Calculated properties

According to RPBE//r2SCAN+rVV10, the reaction H(surface) + 1/2 I2(g) → I(surface) + 1/2 H2(g) on Si₀.₅Ge₀.₅(100)-(2×1), one H on each dimer atom, with 4.9 H nm⁻² subsequently substituted by I (1.23 nm² cell) (remark: r2SCAN+rVV10 missed its lab check on metals; one random arrangement of the alloy) has a cumulative average reaction energy up to this coverage, starting from zero of -0.64 eV.
According to RPBE//r2SCAN+rVV10, the reaction HF(g) → HF(surface, split or whole) on HF/AlN(10-10) (2.2 molecules nm⁻² adsorbed on the clean surface) (0.93 nm² cell) (remark: not checked against measurements) has a cumulative average reaction energy up to this coverage, starting from zero of -3.34 eV and a mean ΔE_rxn from 1.1 nm⁻² up to this coverage of -3.56 eV.
At the RPBE//r2SCAN+rVV10 level, the reaction 1/2 O2(g) → O(surface) on initially clean NiAl(110) after adsorption of 17.3 O atoms per nm² (0.92 nm² cell) (remark: r2SCAN+rVV10 missed its lab check; a rebuilt layer, which a real surface needn't reach; r2SCAN+rVV10's magnetism here may be an artefact) shows a cumulative average reaction energy up to this coverage, starting from zero of -3.50 eV and a mean ΔE_rxn from 13.0 nm⁻² up to this coverage of -3.81 eV.
At the RPBE//r2SCAN+rVV10 level, the reaction NH3(g) → N(surface) + 3/2 H2(g) on N-adsorbed Ir(111) (θ = 15.7 N/nm², initially adsorbate-free surface) (0.76 nm² cell) (remark: r2SCAN+rVV10 missed its lab check; a rebuilt layer, which a real surface needn't reach) shows a cumulative average reaction energy up to this coverage, starting from zero of 1.96 eV.
At the (RPA+rSE)@PBEsol//r2SCAN+rVV10 level, the reaction HCl(g) → HCl(surface, split or whole) on initially clean bixbyite In₂O₃(111) after adsorption of 5.1 HCl/nm² (1.78 nm² cell) (remark: not checked against measurements; a rebuilt layer, which a real surface needn't reach) shows a cumulative average reaction energy up to this coverage, starting from zero of -1.61 eV.
At the HSE06//r2SCAN+rVV10 level, the reaction OH(surface) + 1/2 Cl2(g) → Cl(surface) + 1/2 O2(g) + 1/2 H2(g) on hydroxylated bixbyite Y2O3(111), with 3.1 bridging OH per nm², after replacing 3.1 OH per nm² by Cl (1.94 nm² cell) (remark: not checked against measurements) shows a cumulative average reaction energy up to this coverage, starting from zero of 0.91 eV.
At the HSE06//r2SCAN+rVV10 level, the reaction HF(g) → HF(surface, split or whole) on reorganized amorphous SiO₂ surface with free OH sites after HF adsorption to a coverage of 4.1 nm⁻² (1.45 nm² cell) (remark: not checked against measurements; a rebuilt layer, which a real surface needn't reach; its edge-sharing tetrahedra may be unusually reactive; one patch of a glass that a learned potential made) shows a cumulative average reaction energy up to this coverage, starting from zero of -1.29 eV and a mean ΔE_rxn from 2.8 nm⁻² up to this coverage of -0.72 eV.
At the r2SCAN+rVV10 level, the reaction HCl(g) → Cl(surface) + 1/2 H2(g) on β-Si₃N₄(10-10) with 6.0 × 10¹⁴ Cl atoms/cm² adsorbed on the previously clean surface (1.32 nm² cell) (remark: not checked against measurements; a rebuilt layer, which a real surface needn't reach) shows a cumulative average reaction energy up to this coverage, starting from zero of -1.30 eV.
At the r2SCAN+rVV10 level, the reaction 1/2 H2(g) → H(surface) on H-adsorbed Mo(110) (θ = 28.6 H/nm², initially adsorbate-free surface) (0.84 nm² cell) (remark: this method missed its lab check; a rebuilt layer, which a real surface needn't reach) shows a cumulative average reaction energy up to this coverage, starting from zero of -0.36 eV and a mean ΔE_rxn from 21.5 nm⁻² up to this coverage of 0.19 eV.
At the rev-vdW-DF2//r2SCAN+rVV10 level, the reaction OH(surface) + HCl(g) → Cl(surface) + H2O(g) on hydroxylated anatase TiO₂ (001) slab, 4.7 terminal OH per nm², 1.6 OH per nm² replaced by Cl (1.28 nm² cell) (remark: not checked against measurements) shows a cumulative average reaction energy up to this coverage, starting from zero of -0.04 eV and a mean ΔE_rxn from 0.8 nm⁻² up to this coverage of -0.01 eV.
According to r2SCAN+rVV10, the reaction OH(surface) + HF(g) → F(surface) + H2O(g) on restructured hydroxylated hexagonal La₂O₃(0001) carrying OH, following ligand exchange of 7.5 OH nm⁻² for F (1.20 nm² cell) (remark: not checked against measurements) has a cumulative average reaction energy up to this coverage, starting from zero of -0.82 eV and a mean ΔE_rxn from 5.0 nm⁻² up to this coverage of -0.74 eV.
According to rev-vdW-DF2//r2SCAN+rVV10, the reaction 1/2 Cl2(g) → Cl(surface) on Cl-adsorbed Al(110) (θ = 13.3 Cl/nm², initially adsorbate-free surface) (0.90 nm² cell) (remark: r2SCAN+rVV10 missed its lab check; a rebuilt layer, which a real surface needn't reach) has a cumulative average reaction energy up to this coverage, starting from zero of -2.24 eV and a mean ΔE_rxn from 8.9 nm⁻² up to this coverage of -2.13 eV.
At the RPBE//r2SCAN+rVV10 level, the reaction N(g) → N(surface) on N-adsorbed Cu(100) (θ = 11.8 N/nm², initially adsorbate-free surface) (1.01 nm² cell) (remark: r2SCAN+rVV10 missed its lab check; the slab may be too thin) shows a cumulative average reaction energy up to this coverage, starting from zero of -3.64 eV.
According to HSE06//r2SCAN+rVV10, the reaction O(surface) + 2 HF(g) → 2 F(surface) + H2O(g) on rearranged fluorinated monoclinic ZrO₂(-111) with surface F, after 2-for-1 replacement of oxygen by fluorine (2.3 O replaced per nm²) (1.33 nm² cell) (remark: not checked against measurements; a rebuilt layer, which a real surface needn't reach) has a cumulative average reaction energy up to this coverage, starting from zero of -1.25 eV and a mean ΔE_rxn from 1.5 nm⁻² up to this coverage of -1.21 eV.
At the r2SCAN+rVV10 level, the reaction HCl(g) → HCl(surface, split or whole) on initially bare rutile SnO2(110), after adsorbing 4.7 HCl per nm² (1.29 nm² cell) (remark: not checked against measurements; sensitive to the slab's thickness) shows a cumulative average reaction energy up to this coverage, starting from zero of -2.15 eV and a mean ΔE_rxn from 3.1 nm⁻² up to this coverage of -1.76 eV.
At the RPBE//r2SCAN+rVV10 level, the reaction 1/2 Cl2(g) → Cl(surface) on Cl-passivated Si(111) slab, one Cl per top Si atom, with 5.2 Cl per square nanometre adsorbed on it (1.15 nm² cell) (remark: r2SCAN+rVV10 missed its lab check on metals; a rebuilt layer, which a real surface needn't reach) shows a cumulative average reaction energy up to this coverage, starting from zero of -0.71 eV and a mean ΔE_rxn from 3.5 nm⁻² up to this coverage of -1.24 eV.